a-In–Ga–Zn–O with cation ratio In:Ga:Zn = 3:1:2, In atom (with a share of the trapped electrons; neighbours O at 2.13, 2.17, 2.23 and 2.39 Å; nearest metal Zn at 3.05 Å; 1.87 Å from the defect) at an O vacancy (charge 0; the missing O was bonded to 3 In; nearest metals In at 1.9 Å, In at 1.9 Å, In at 2.3 Å, Zn at 3.5 Å and Zn at 3.5 Å)
functional: LAK ΔSCF on r2SCAN geometries
remark: not checked against measurements; a learned potential made the glass
In 3d core-level binding energy shift relative to the In average in the defect-free film: -0.17 eV